Q: What does r²SCAN+U give for magnetoplumbite-type SrM?
A: The mean atoms-in-molecules (AIM) basin volume for Sr is 17.1 Å3, the mean atoms-in-molecules (AIM) basin volume for Fe is 7.9 Å3 and the mean atoms-in-molecules (AIM) basin volume for O is 12.4 Å3.

Task: estimate the DFT (r2SCAN) result for orthorhombic GaMgBiS4 in #74.
Answer: mean atoms-in-molecules (AIM) basin volume for Bi 20.7 Å3, mean atoms-in-molecules (AIM) basin volume for Mg 5.9 Å3, mean atoms-in-molecules (AIM) basin volume for Ga 13.5 Å3 and mean atoms-in-molecules (AIM) basin volume for S 29.1 Å3

Task: estimate the DFT (r2SCAN) result for orthorhombic Co2MoB4 in #71.
Answer: mean atoms-in-molecules (AIM) basin volume for Mo 10.8 Å3, mean atoms-in-molecules (AIM) basin volume for Co 9.1 Å3 and mean atoms-in-molecules (AIM) basin volume for B 6.9 Å3

Q: What does r²SCAN+rVV10 give for monoclinic PuS3 in #11?
A: The mean atoms-in-molecules (AIM) basin volume for Pu is 18.0 Å3 and the mean atoms-in-molecules (AIM) basin volume for S is 25.3 Å3.

Task: estimate the DFT (r2SCAN) result for trigonal Al8MgY3 in #156.
Answer: mean atoms-in-molecules (AIM) basin volume for Y 17.1 Å3, mean atoms-in-molecules (AIM) basin volume for Mg 7.3 Å3 and mean atoms-in-molecules (AIM) basin volume for Al 22.3 Å3

Task: estimate the DFT (r2SCAN) result for hexagonal Bi3Sc10Te3 in #189.
Answer: mean atoms-in-molecules (AIM) basin volume for Sc 14.9 Å3, mean atoms-in-molecules (AIM) basin volume for Bi 39.1 Å3 and mean atoms-in-molecules (AIM) basin volume for Te 36.9 Å3

Task: estimate the DFT (r2SCAN) result for orthorhombic Pd6LaSi6 in #72.
Answer: mean atoms-in-molecules (AIM) basin volume for La 20.5 Å3, mean atoms-in-molecules (AIM) basin volume for Pd 17.5 Å3 and mean atoms-in-molecules (AIM) basin volume for Si 13.0 Å3

Q: What does DFT (r2SCAN) give for trigonal AgCu2SrSb2 in #164?
A: The mean atoms-in-molecules (AIM) basin volume for Sr is 20.4 Å3, the mean atoms-in-molecules (AIM) basin volume for Cu is 14.9 Å3, the mean atoms-in-molecules (AIM) basin volume for Ag is 17.8 Å3 and the mean atoms-in-molecules (AIM) basin volume for Sb is 32.5 Å3.

Task: estimate the DFT (r2SCAN) result for Hf6NiBi2 in P-62m.
Answer: mean atoms-in-molecules (AIM) basin volume for Hf 18.4 Å3, mean atoms-in-molecules (AIM) basin volume for Ni 20.2 Å3 and mean atoms-in-molecules (AIM) basin volume for Bi 30.7 Å3

Task: estimate the r²SCAN+rVV10 result for trigonal UCr2Ba4S9 in #150.
Answer: mean atoms-in-molecules (AIM) basin volume for Ba 25.9 Å3, mean atoms-in-molecules (AIM) basin volume for Cr 9.6 Å3, mean atoms-in-molecules (AIM) basin volume for U 21.4 Å3 and mean atoms-in-molecules (AIM) basin volume for S 27.8 Å3

Task: estimate the DFT (r2SCAN) result for trigonal Ti8C3Sb2N3 in #164.
Answer: mean atoms-in-molecules (AIM) basin volume for Ti 8.8 Å3, mean atoms-in-molecules (AIM) basin volume for C 13.0 Å3, mean atoms-in-molecules (AIM) basin volume for Sb 24.7 Å3 and mean atoms-in-molecules (AIM) basin volume for N 11.9 Å3

Q: What does DFT (r2SCAN) give for TiAu5Zn4 in Pmmm?
A: The mean atoms-in-molecules (AIM) basin volume for Ti is 10.6 Å3, the mean atoms-in-molecules (AIM) basin volume for Au is 20.6 Å3 and the mean atoms-in-molecules (AIM) basin volume for Zn is 11.4 Å3.